With r2SCAN, we obtain for tetragonal ordered Mg$_{0.5}$Zn$_{0.5}$S (space group I$\bar{4}$2d) a D$_{calc}$ of 3.03 g/cm3, a decomposition energy (negative if stable) of 27 meV atom⁻¹ and a cohesive energy of the solid of 3.58 eV atom⁻¹.